compound & symmetry & system & theory & remark & surface energy σ [J/m^2] \\
\hline
perovskite CaHfS$_{3}$ & - & (100) slab, thickness t = 13.9 Å & r2SCAN & - & 0.71 \\
PtSnS & Pca2$_{1}$ & (100) slab, thickness t = 15.3 Å & r2SCAN & - & 1.15 \\
WNiAl & Cmmm & (010) slab, thickness t = 14.7 Å & HSE06 & doubtful: it includes the strain energy of another functional's geometry & 3.54 \\
CaY$_{2}$Ag$_{6}$ & P6/mmm & (10$\bar{1}$0) slab, thickness t = 7.0 Å & PBEsol & - & 1.16 \\
Zr$_{5}$In & Cmmm & (010) slab, thickness t = 6.8 Å & r2SCAN & - & 1.82 \\
Ru2Si & C2/m & (100) surface, 14.6 Å film & PBEsol & - & 3.03 \\
La$_{4}$InGa$_{3}$ & R$\bar{3}$m & (11$\bar{2}$0) slab, thickness t = 13.3 Å & HSE12s & doubtful: it includes the strain energy of another functional's geometry & 0.92 \\
Sc$_{5}$Ag$_{4}$Zn & P4/mmm & (110) slab, thickness t = 4.8 Å & HISS & doubtful: it includes the strain energy of another functional's geometry & 1.32 \\
HfRuPtSi$_{2}$ & I$\bar{4}$m2 & (100) slab, thickness t = 3.9 Å & r2SCAN & - & 1.91 \\
TaPd$_{3}$ & P2$_{1}$/m & (100) slab, thickness t = 9.5 Å & HISS & doubtful: it includes the strain energy of another functional's geometry & 2.02 \\
Ba$_{5}$SnS$_{6}$ & C2/m & (010) slab, thickness t = 6.6 Å & PBEsol & - & 0.74 \\
YHfIr$_{2}$ & P4/mmm & (110) slab, thickness t = 6.8 Å & PET-OMAD-S (machine-learned potential) & - & 1.63 \\